Computed values

Crystal & Space group & System & Theory & Remark & Principal ⁶⁷Zn hyperfine value (smallest in size) [MHz] & Principal ⁶⁷Zn hyperfine value (middle in size) [MHz] & Principal ⁶⁷Zn hyperfine value (largest in size) [MHz] \\
\hline
Ga1 In1 O4 Zn1 & P2/m & W$_{\mathrm{In}}$–Zn$_{\mathrm{Ga}}$ center, Ga and Zn ordered in rows, charge +1, spin 1/2, on the In site with 6 O at a mean 2.19 Å, about C1 symmetry, nucleus: Zn with 4 O at 1.96 to 2.04 Å, 3.61 Å from the atom with the most spin & HSE06 hybrid DFT & the isotropic part lacks core polarization & 4.83 & 4.86 & 5.72 \\
wurtzite ZnO & - & Cr$_{\mathrm{Zn}}$ defect, charge +1, spin 3/2, about Cs symmetry, nucleus: Zn with 4 O at 1.95 to 2.03 Å, 3.29 Å from the atom with the most spin, mean of 2 alike & HSE06 hybrid DFT & the isotropic part lacks core polarization & 2.24 & 2.33 & 2.87 \\